Li2ZnSiS4 (space group Pc, #7) | r²SCAN | net moment 0.00 μB/atom
Sc4TaC4I (space group P63/mmc, #194) | r²SCAN | energy of formation -0.76 eV/atom
GeSi7 (space group P-43m, #215) | r²SCAN | volume 20.4 Å³/atom
Ni4Pt2In2N (space group P4/mmm) | r²SCAN | net moment 0.00 μB/atom
TlNbTeO6 (space group Ima2, #46) | r²SCAN | bulk modulus 107 GPa
pyrochlore silver antimonate | r²SCAN | density 6.78 g/cm³ | energy above competing phases -54 meV/atom | cohesive energy 3.94 eV/atom
HgAl2O4 (space group Fd-3m, #227) | r2SCAN+rVV10 | calculated least direct gap 1.85 eV
CrTaMo2O10 (space group P4/n, #85) | r2SCAN+U | calculated band gap 1.80 eV
La2Pt2O5 (space group P42/m) | DD-RSH-CAM with spin-orbit coupling | calculated band gap 3.69 eV
K3Na2In4I9 (space group I4/mmm, #139) | DD-r2SCANH with spin-orbit coupling | excess of the least direct gap over the band gap by DD-r2SCANH 0.00 eV
BaSrPd (space group Pnma, #62) | r²SCAN | volume 37.0 Å³/atom
Mg3V4Ru8Ge (space group Pm-3m, #221) | GGA-PBEsol | bulk modulus 226 GPa
Hg4BeSe5 (space group I-4), (100) surface | r2SCAN+rVV10 | ionization energy 5.49 eV
Ba8Bi4Rh3IrO20 (space group P1, #1) | r2SCAN+rVV10 | calculated band gap 0.31 eV
RaNiO3 (space group P63/mmc, #194) | r2SCAN+U | energy of formation -1.82 eV/atom
ZrCuSiAs-type LaZnAsO (space group P4/nmm, #129), (102) surface plane | the study of adsorption in HSE06+D4 (starting from r2SCAN+rVV10's structures) | adsorption energy of C by HSE06+D4 5.39 eV
Al6AsP5 (space group C2, #5), substitutional Si impurity at the P site | r2SCAN+rVV10, against HSE06's band edges | defect's deepest level, from the nearer band edge 0.81 eV | defect's donor level, below the conduction-band bottom 1.80 eV | dopant acceptor level above the valence-band top 0.81 eV
Zr3WC4 (space group P63/mmc, #194) | r²SCAN | bulk modulus 268 GPa
Mg2Sn7Sb2Te8 (space group R-3m, #166) | a learned potential, on a structure that the potential relaxed and DFT didn't | volume by a learned potential, on a structure that it relaxed and DFT didn't 31.47 Å³ per atom | formation energy by a learned potential, on a structure that it relaxed and DFT didn't -0.305 eV per atom | energy above rivals by a learned potential, on a structure that it relaxed and DFT didn't 120 meV per atom
AlB2-type yttrium diboride | r2SCAN+rVV10 | density 5.06 g/cm³ | cohesive energy 6.30 eV/atom | states at Fermi level 0.285 per eV per atom; vs measured: density = 5.07 g/cm³ (AlB2 type, calculated from lattice constants, X-ray density)
Li2HgSnTe4 (space group I-42m, #121) | r2SCAN+rVV10 | energy of formation -0.55 eV/atom
Ti2Bi2N (space group P-3m1) | r²SCAN | energy of formation -0.84 eV/atom
Mg2MoO4 (space group P4122, #91) | r2SCAN+U | bulk modulus 151 GPa
GdCd7Zn8SbTe7Se8 (space group R3m, #160) | HSE | calculated band gap 1.12 eV